{"formula": "monoclinic CsKLa2O4", "sg": "C2/m", "xc": "PBEsol", "volume per atom [Å³/atom]": 19.5}
{"formula": "Li2CeIBr5", "sg": "Cm", "xc": "r²SCAN+rVV10", "mass density [g cm⁻³]": 4.21, "formation energy ΔEcp relative to the most competing phases [meV atom⁻¹]": 68, "atomization energy per atom [eV per atom]": 3.50}
{"formula": "tetragonal KAg2Sn2", "sg": "I4/mmm", "case": "wavelength: 633, thickness: 10", "xc": "PBEsol", "color coordinate a*": 2, "b*": -12, "C*": 12, "α_sol (flat surface) [%]": 42, "daylight transmittance at a film thickness of 10 nm [%]": 29, "width of the hyperbolic energy window [eV]": 0.16}
{"formula": "TiReC2", "sg": "P63/mmc", "xc": "r2SCAN", "volume per atom [Å³/atom]": 9.9}
{"formula": "monoclinic Zn(OH)F", "sg": "Cc", "xc": "r2SCAN", "mass density [g cm⁻³]": 3.25}
{"formula": "rhombohedral K2Mg(CO3)2", "sg": "R-3m", "xc": "r2SCAN", "static relative permittivity": 6.3}
{"formula": "orthorhombic InGaS3", "sg": "Cmc21", "xc": "r²SCAN+rVV10, averaged at 300 K", "average effective mass of holes [m₀]": 1.00}
{"formula": "TlYTe2", "sg": "R3m", "xc": "r²SCAN+rVV10", "net magnetization [μB per atom]": 0.00}
{"formula": "cubic K3SbTe3", "sg": "P213", "xc": "derived from perturbation theory for the dielectric response (r²SCAN)", "highest principal index of refraction": 2.20, "⟨Z*⟩(Sb) [e]": 1.66}
{"formula": "triclinic GaGeO2(PO4)", "sg": "P1", "xc": "HSE06", "calculated electronic band gap [eV]": 5.83}
{"formula": "LiScHf2N4", "sg": "I-4m2", "xc": "PBEsol", "thermal pressure coefficient at 300 K (PBEsol) [MPa/K]": 5.95}
{"formula": "monoclinic RbGeH3", "sg": "Cm", "xc": "G0W0@r²SCAN (with r²SCAN's spin-orbit coupling added)", "calculated minimum direct band gap (G0W0+SOC) [eV]": 4.98, "calculated energy of the minimum direct gap above Eg in G₀W₀ with SO coupling [eV]": 0.00}
{"formula": "monoclinic KHg2ScO4", "sg": "C2/m", "xc": "r2SCAN", "mass density [g cm⁻³]": 6.49, "formation energy ΔEcp relative to the most competing phases [meV atom⁻¹]": 33, "atomization energy per atom [eV per atom]": 3.84}
{"formula": "antiperovskite Nd3InN", "xc": "r²SCAN+rVV10", "formation enthalpy [eV per atom]": -1.07}
{"formula": "RbCa2Nb3O10", "sg": "P4/mmm", "xc": "r2SCAN", "formation enthalpy [eV per atom]": -3.01}
{"formula": "orthorhombic InCl", "sg": "Cmcm", "xc": "the Wannier-Mott model (on r²SCAN's masses and permittivity)", "Wannier–Mott exciton Rydberg energy Ry* [eV]": 0.083, "Wannier-Mott exciton radius [Å]": 14.4}